Computed values

| formula | system | functional | remark | ¹⁷O quadrupolar coupling constant C_Q [MHz] |
|---|---|---|---|---|
| amorphous Ga2O3 | O atom (bonded to 3 Ga; 2.91 Å from the defect) at an O vacancy (charge 0; the missing O was bonded to 3 Ga; nearest metals Ga at 1.5 Å, Ga at 1.6 Å, Ga at 2.2 Å, Ga at 3.4 Å and Ga at 3.5 Å) | HSE06 on r2SCAN geometries | such values missed their lab check; a learned potential made the glass | 5.47 |